crystal; space group; method; Fermi-level density of states [per eV per atom]
Mn4Pd5Pt; C2/m; r2SCAN meta-GGA; 0.34
LaRh; P63/mmc; r2SCAN meta-GGA; 0.32
HfNiPtRh; Pmmm; r2SCAN meta-GGA; 0.42
H2MgSc2; I4/mmm; r2SCAN meta-GGA; 0.33